Formula  Space group  System  Functional  Remark  Result
Mg3HgS4  P-43m  v_{Mg}, defect formation energy minimized over growth conditions  r²SCAN with HSE06 band edges  further charges may be stable  defect formation energy E^f for a mid-gap Fermi level 2.24 eV
SnTe0.733As0.267  Fm-3m  random alloy  r²SCAN+rVV10  -  enthalpy of formation -0.20 eV per atom
Ti2Pd2AlSb  I-42d  C_{Sb}, defect formation energy minimized over growth conditions  r²SCAN with HSE06 band edges  -  E_form at the VBM (q = -1) 6.76 eV
Pd5SbSe2  I4/mmm  -  r²SCAN+rVV10  -  lattice strain on going from bulk to free-standing monolayer -0.3 %; bulk layer spacing d 8.86 angstrom; min. interlayer contact length 3.58 angstrom